Simulation summary

hydroxylated monoclinic HfO2(-111), with 2.3 terminal OH and 2.3 bridging OH per nm², surface Hf atom (bonded to 7 O; 1.8 Å below the adsorbate-free surface's top heavy atom) beside reacted CF3COOH (split into C2F3O2 (on Hf) and H (on O)), coverage 0.76 per nm² | HSE06 ΔSCF on r2SCAN+rVV10 geometries (remark: its lab check passed, but had no case like this; its calibration, in a metal, may not carry over; other products may be lower; less sure for a transition metal in a compound) | Hf 4f7/2 XPS binding energy referred to the vacuum level of the surface before adsorption and calibrated to a single measured peak: 21.50 eV
Si(100)-(2×1) with every dimer capped by one OH and one H, the OH groups aligned on one side of the row, Hf atom (bonded to 4 Br, and to O of the surface) of intact adsorbed HfBr4, 0.85 nm⁻² coverage | PBEsol ΔSCF on r2SCAN+rVV10 geometries (remark: its lab check passed, but had no case like this; its calibration, in a metal, may not carry over; less sure, as electrons probably drifted into a level that the hole pulls down; less sure for a transition metal in a compound) | Hf 4f7/2 XPS binding energy referred to the vacuum level of the surface before adsorption and calibrated to a single measured peak: 21.43 eV